Calculated properties

At the vdW-DF-cx level, zinc-blende ZnSe [F-43m] shows a TO phonon at Γ of 206 cm⁻¹. In the lab, it shows a zone-centre TO phonon of 206 cm⁻¹ (zincblende, 300 K).

According to DD-r2SCANH with spin-orbit coupling, orthorhombic Sb2Se3 [No. 62] (structure from r2SCAN with the rVV10 vdW correction) has a computed least direct gap of 1.31 eV. Experiment gives Sb2Se3 (Pnma) a smallest direct gap of 1.17 eV (orthorhombic, 298 K).